DFT results

Compound	Case	Theory	Remark	Result
phosphorus-doped 2H-MoS2 (P63/mmc) at a doping level of 5.8×10²⁰ atoms/cm³ (1.56% S-site substitution)	bulk layered crystal, periodic array of neutral dopants, at the undoped r2SCAN+rVV10 lattice, no spin-orbit coupling	TASK on r2SCAN+rVV10 geometries	the same calculation in HSE06 missed its lab check	conductivity effective mass of the undoped host with the same number of holes in the rigid-band model 0.811 m_e; unscreened ħω_p (undoped host, rigid bands, same hole concentration) 0.990 eV
3C-SiC (F-43m) with Se on 6.25% of the C sites (3.0×10²¹ cm⁻³)	periodic array of neutral dopants, at the undoped r2SCAN lattice, no spin-orbit coupling	TASK on r2SCAN geometries	the same calculation in HSE06 missed its lab check	optical effective mass of the undoped host in the rigid-band approximation at the same electron concentration 0.434 m_e; unscreened Drude plasma frequency of the pure host with equivalent rigid-band electron doping 4.39 eV
cubic SrTiO3 (Pm-3m) with Sb at 12.5% of the Ti positions and a dopant density of 2.1 × 10²¹ /cm³	periodic array of neutral dopants, at the undoped r2SCAN lattice, no spin-orbit coupling	HSE06 on r2SCAN geometries	this method missed its lab check; forms that distort the whole host were lower	optical effective mass of the undoped host in the rigid-band approximation at the same electron concentration 0.729 m_e; unscreened Drude plasma frequency of the pure host with equivalent rigid-band electron doping 1.99 eV
W_Ti-doped TiO2 anatase (I41/amd) at 3.12% Ti-site occupancy (9.1×10^20 cm^-3)	periodic array of neutral dopants, at the undoped r2SCAN lattice, no spin-orbit coupling	r2SCAN	the same calculation in HSE06 missed its lab check	optical effective mass of the undoped host in the rigid-band approximation at the same electron concentration 1.11 m_e; unscreened Drude plasma frequency of the pure host with equivalent rigid-band electron doping 1.51 eV
Si3Ge (P-4m2) with Zn on 2.08% of the Si sites (7.5×10²⁰ cm⁻³)	ordered alloy, periodic array of neutral dopants, site beside 2 Si and 2 Ge, at the undoped r2SCAN lattice, site symmetry mm2, no spin-orbit coupling	r2SCAN	the same calculation in HSE06 missed its lab check; another form is close in energy, and other methods may prefer it	conductivity effective mass of the undoped host with the same number of holes in the rigid-band model 0.373 m_e; unscreened ħω_p (undoped host, rigid bands, same hole concentration) 2.36 eV
AlSb (F-43m) with Be replacing 1.56% of the Al atoms (2.7×10²⁰ cm⁻³)	periodic array of neutral dopants, at the undoped r2SCAN+rVV10 lattice, no spin-orbit coupling	LAK on r2SCAN geometries	the same calculation in HSE06 missed its lab check	conductivity effective mass of the undoped host with the same number of holes in the rigid-band model 0.405 m_e; unscreened ħω_p (undoped host, rigid bands, same hole concentration) 0.954 eV
SiGe (F-43m) with Be replacing 1.56% of the Si atoms (3.7×10²⁰ cm⁻³)	ordered alloy, periodic array of neutral dopants, at the undoped r2SCAN lattice, no spin-orbit coupling	r2SCAN	the same calculation in HSE06 missed its lab check	conductivity effective mass of the undoped host with the same number of holes in the rigid-band model 0.317 m_e; unscreened ħω_p (undoped host, rigid bands, same hole concentration) 1.78 eV
Se-doped 3C-SiC (F-43m) with 3.12% of the Si sites substituted (1.5×10²¹ cm⁻³)	periodic array of neutral dopants, at the undoped r2SCAN lattice, site symmetry -43m, no spin-orbit coupling	HSE06 on r2SCAN geometries	this method missed its lab check; another form is close in energy, and other methods may prefer it	optical effective mass of the undoped host in the rigid-band approximation at the same electron concentration 0.402 m_e; unscreened Drude plasma frequency of the pure host with equivalent rigid-band electron doping 3.22 eV